Calculated properties

Task: estimate the r2SCAN result for Hf2ZrTiN4 (P3m1, No. 156).
Answer: volume 11.2 A^3/atom

Q: What does PET-OMAD-S (machine-learned potential) give for BiSO (I4/mmm, No. 139)?
A: The c44 is 9.23 GPa and the Hill-averaged Poisson ratio is 0.356.

Q: What does PBEsol give for Ta2TiN3 (Cm)?
A: The electronic DOS in a window of about ±0.2 eV centered on the Fermi energy is 0.524 states/eV per atom, the Voigt–Reuss–Hill shear modulus is 222.9 GPa, the E_Hill is 545.8 GPa, the Drude ħω_p (rms average over x, y and z) is 3.541 eV, the direction-averaged ρλ is 13.17 10⁻¹⁶ Ω m² and the Hill-averaged Poisson ratio is 0.224.

Task: estimate the Stillinger-Weber (force field) result for Hg5STe4 (R3m, No. 160).
Answer: Voigt–Reuss–Hill shear modulus 15.48 GPa, E_Hill 41.79 GPa, c11 69.23 GPa, c12 36.70 GPa, c13 33.42 GPa and c33 71.71 GPa

Task: estimate the r²SCAN+rVV10 result for FePd2Pt (P4/mmm, No. 123).
Answer: theoretical Eg 0.00 eV

Q: What does r2SCAN give for V3PdN (Pm-3m, No. 221)?
A: The electronic DOS in a window of about ±0.2 eV centered on the Fermi energy is 0.908 states/eV per atom, the Voigt–Reuss–Hill shear modulus is 97.90 GPa, the E_Hill is 259.5 GPa, the c11 is 392.9 GPa, the c12 is 174.8 GPa and the c44 is 91.11 GPa.

Q: What does PBEsol give for Ca4Co4BCSi2 (C2/m, No. 12)?
A: The volume is 17.0 A^3/atom.

Task: estimate the PBEsol result for Ta4Mo (R-3m, No. 166) (ε_[11-20] = +1.5%, uniaxial).
Answer: frequency of the lowest Γ-point optical mode (negative values denote imaginary frequencies) 124.2 1/cm

Task: estimate the MACE-MPA-0 (machine-learned potential) result for Ag2Ga2TeS3 (C2, No. 5).
Answer: volume 24.4 A^3/atom

Task: estimate the HSE06 result for YZrIr2Al (I-4m2, No. 119) (ε_[001] = -2.4%, uniaxial).
Answer: frequency of the lowest Γ-point optical mode (negative values denote imaginary frequencies) 85.20 1/cm

Task: estimate the HSE06 result for Zr2CuZn6 (P6/mmm, No. 191) (remark: doubtful: it includes the strain energy of another functional's geometry).
Answer: formation enthalpy -0.16 eV atom⁻¹

Task: estimate the HSE06 result for ThCdNAs (R-3m, No. 166).
Answer: theoretical lowest direct bandgap 1.222 eV

Q: What does LDA give for MgTiIrIn (F-43m, No. 216)?
A: The theoretical Eg is 0.91 eV.

Q: What does HISS+SOC give for VZn2Al (P4/mmm) (on the lattice of NbZn2Al) (remark: without LO-TO splitting)?
A: The top zone-centre optical mode is 286 1/cm.

Q: What does optPBE-vdW give for Mn2AlGe (I4mm) (+1% uniaxial strain along [110])?
A: The volume is 13.8 A^3/atom.

Task: estimate the r2SCAN result for CaAgZnSi2 (I-4m2, No. 119) (-1.5% equibiaxial strain in (001)).
Answer: electronic DOS in a window of about ±0.2 eV centered on the Fermi energy 0.175 states/eV per atom, elastic strain energy 4.123 meV/atom and average in-plane stress (tensile positive) -2.393 GPa

Task: estimate the PET-OMAD-S (machine-learned potential) result for Ti2Pt2GePb (R3m, No. 160).
Answer: c44 53.03 GPa, Hill-averaged Poisson ratio 0.332, longitudinal sound speed in the polycrystalline material 4.394 km/s, vt (polycrystal) 2.206 km/s and ΘD (elastic) 276.8 K

Task: estimate the r²SCAN-L result for Ba2Ca4P2SbAs (I4mm, No. 107).
Answer: me* 0.57 m0

Task: estimate the PET-OMat-S (machine-learned potential) result for NbFePt2 (P4/mmm) (on the lattice of NbZnPt2).
Answer: frequency of the lowest Γ-point optical mode (negative values denote imaginary frequencies) 63.23 1/cm

Task: estimate the PET-MAD-S 1.6+D3(BJ) (machine-learned potential) result for Rb2Cs2HgP2 (R-3m, No. 166) (remark: without LO-TO splitting).
Answer: top zone-centre optical mode 330 1/cm

Q: What does HSEsol give for CrPdFe2Ni2 (Imm2, No. 44) (remark: not the ground state)?
A: The theoretical Eg is 0.00 eV.

Task: estimate the PET-OMat-S (machine-learned potential) result for Nb3Ge5As (C2, No. 5).
Answer: volume 16.6 A^3/atom

Task: estimate the r2SCAN result for Bi2Ge2O7 (C2/m, No. 12) (external pressure of 12 GPa).
Answer: unit-cell edge length a 7.194 Å, cell parameter along the b axis 7.523 Å, unit cell dimension c 4.983 Å, mass per unit volume 8.369 g/cm3 and average nearest-neighbor distance 1.829 Å

Q: What does LDA give for MnPd5 (P-62m, No. 189) (+6.75% [1-100]/[11-20] shear strain) (remark: not the ground state)?
A: The electronic DOS in a window of about ±0.2 eV centered on the Fermi energy is 1.254 states/eV per atom, the spin polarisation near the Fermi level is 28.59 %, the largest atomic spin magnetic moment is 3.594 μB, the elastic strain energy is 9.116 meV/atom and the shear stress is 3.317 GPa.

Q: What does LDA give for CaAu5 (F-43m, No. 216)?
A: The electronic DOS in a window of about ±0.2 eV centered on the Fermi energy is 0.322 states/eV per atom.

Q: What does r2SCAN give for SrCaI3Br (C2/m, No. 12) (remark: doubtful: it includes the strain energy of another functional's geometry)?
A: The formation enthalpy is -2.16 eV atom⁻¹.

Task: estimate the PBEsol result for Sc2TeS (R3m) (-2% biaxial strain in the (11-20) plane).
Answer: frequency of the lowest Γ-point optical mode (negative values denote imaginary frequencies) 152.4 1/cm

Task: estimate the PBEsol result for NaLi3Se2 (P-4m2) (remark: without LO-TO splitting).
Answer: top zone-centre optical mode 408 1/cm

Task: estimate the r2SCAN result for TaV3Si2C2 (P3m1).
Answer: phonon contribution to the basal-plane electrical resistivity at 300 K 26.35 μΩ-cm, c-axis electron-phonon resistivity at 300 K 34.19 μΩ-cm, λep 0.329 and mean free path le of conduction electrons at 300 K 7.577 nm

Task: estimate the LDA result for Sc3AgGa5 (P-62m, No. 189).
Answer: formation enthalpy -0.61 eV atom⁻¹

Q: What does r2SCAN give for TiAgAl (Immm)?
A: The theoretical Eg is 0.00 eV.

Q: What does SevenNet-0 (machine-learned potential) give for InGaAlVAs4 (Pm, No. 6) (ε_[100] = +2.4%, uniaxial)?
A: The frequency of the lowest Γ-point optical mode (negative values denote imaginary frequencies) is 45.98 1/cm.